First-principles data

Crystal & Symmetry & Theory & Result \\
\hline
Heusler AlNbCo$_2$ & Fm$\bar{3}$m & r2SCAN meta-GGA & crystal elongation from the Wulff construction 1; equilibrium morphology flatness 1; ⟨γ⟩_Wulff 2.74 J m-2; nanoparticle formation energy (size 5 nm) -0.174 eV per atom; Wulff shape sphericity Ψ 0.94 \\
tetragonal Sn$_3$AgK & I4mm & r2SCAN+rVV10 & crystal elongation from the Wulff construction 1.07; equilibrium morphology flatness 1; proportion of the equilibrium particle surface occupied by the dominant facet type 42 %; ⟨γ⟩_Wulff 0.56 J m-2; nanoparticle formation energy (size 5 nm) -0.052 eV per atom; Wulff shape sphericity Ψ 0.96 \\
Sc4Sb3Te & Cmmm & r2SCAN+rVV10 & crystal elongation from the Wulff construction 1.05; equilibrium morphology flatness 1; ⟨γ⟩_Wulff 0.682 J m-2; nanoparticle formation energy (size 5 nm) -1.048 eV per atom; Wulff shape sphericity Ψ 0.81 \\
α-Zn$_2$BaAs$_2$ & - & r2SCAN+rVV10 & crystal elongation from the Wulff construction 1.006; equilibrium morphology flatness 1.02; proportion of the equilibrium particle surface occupied by the dominant facet type 21 %; ⟨γ⟩_Wulff 0.83 J m-2; nanoparticle formation energy (size 5 nm) -0.698 eV per atom; Wulff shape sphericity Ψ 0.95 \\
tetragonal Ga$_2$SiTe & I$\bar{4}$2d & r2SCAN+rVV10 & crystal elongation from the Wulff construction 1.07; equilibrium morphology flatness 1; proportion of the equilibrium particle surface occupied by the dominant facet type 35 %; ⟨γ⟩_Wulff 0.85 J m-2; nanoparticle formation energy (size 5 nm) -0.011 eV per atom; Wulff shape sphericity Ψ 0.97 \\
orthorhombic tantalum hemicarbide & Pbcn & r2SCAN meta-GGA & crystal elongation from the Wulff construction 1.06; equilibrium morphology flatness 1.01; proportion of the equilibrium particle surface occupied by the dominant facet type 33 %; ⟨γ⟩_Wulff 3.17 J m-2; nanoparticle formation energy (size 5 nm) -0.300 eV per atom; Wulff shape sphericity Ψ 0.95 \\
orthorhombic Pb$_4$Hg$_2$Cs & Cmmm & r2SCAN+rVV10 & crystal elongation from the Wulff construction 1.02; equilibrium morphology flatness 1.022; proportion of the equilibrium particle surface occupied by the dominant facet type 27 %; ⟨γ⟩_Wulff 0.40 J m-2; nanoparticle formation energy (size 5 nm) -0.028 eV per atom; Wulff shape sphericity Ψ 0.97 \\
orthorhombic calcium ferrate(IV) & - & r2SCAN meta-GGA & crystal elongation from the Wulff construction 1.04; equilibrium morphology flatness 1.01; ⟨γ⟩_Wulff 1.01 J m-2; nanoparticle formation energy (size 5 nm) -2.189 eV per atom; Wulff shape sphericity Ψ 0.92 \\